First-principles data

formula	symmetry	functional	result
BaLiSi	P6_3/mmc, No. 194	MACE-MPA-0 (machine-learned potential)	isotropic shear modulus μ (Hill approximation) 16.30 GPa; Hill-averaged Young's modulus 41.53 GPa; C11 56.76 GPa; C12 20.07 GPa; C13 23.94 GPa; C33 33.56 GPa
AgZn2InSe4	Pm, No. 6	PET-OMat-S (machine-learned potential)	isotropic shear modulus μ (Hill approximation) 18.03 GPa; Hill-averaged Young's modulus 48.02 GPa; ν (Hill average) 0.332; longitudinal wave speed cL in a polycrystal 3.680 km s⁻¹; transverse wave speed cT in a polycrystalline solid 1.847 km s⁻¹; θD^el 207.4 K
ScGa3Al2N6	C222	DFT-PBEsol	isotropic shear modulus μ (Hill approximation) 84.16 GPa; Hill-averaged Young's modulus 218.9 GPa; ν (Hill average) 0.300; longitudinal wave speed cL in a polycrystal 7.913 km s⁻¹; transverse wave speed cT in a polycrystalline solid 4.227 km s⁻¹
ZrPdAuIn	F-43m, No. 216	PET-OMat-S (machine-learned potential)	isotropic shear modulus μ (Hill approximation) 24.92 GPa; Hill-averaged Young's modulus 70.09 GPa; C11 133.1 GPa; C12 120.6 GPa; C44 56.51 GPa; ν (Hill average) 0.406
Sr3CaO4	Pm-3m	MACE-MPA-0 (machine-learned potential)	isotropic shear modulus μ (Hill approximation) 60.57 GPa; Hill-averaged Young's modulus 147.8 GPa; C11 174.8 GPa; C12 44.79 GPa; C44 57.77 GPa; ν (Hill average) 0.220
Sr4PbSe5	I4/mmm, No. 139	SevenNet-l3i5 (machine-learned potential)	isotropic shear modulus μ (Hill approximation) 20.76 GPa; Hill-averaged Young's modulus 53.37 GPa; C11 68.44 GPa; C12 38.08 GPa; C13 18.30 GPa; C33 86.92 GPa
Cr8Ni	I4/mmm, No. 139	PET-OMat-S (machine-learned potential)	isotropic shear modulus μ (Hill approximation) 51.46 GPa; Hill-averaged Young's modulus 142.7 GPa; C11 322.6 GPa; C12 152.8 GPa; C13 144.1 GPa; C33 359.8 GPa
TiV3Mn4	Fmmm	PET-OMat-S (machine-learned potential)	isotropic shear modulus μ (Hill approximation) 95.35 GPa; Hill-averaged Young's modulus 247.9 GPa; highest phonon frequency at q = 0 for the cell used in the calculation 334.4 cm⁻¹; ΔE relative to the Pmmm configuration 1.111 meV/atom; ν (Hill average) 0.300; longitudinal wave speed cL in a polycrystal 6.822 km s⁻¹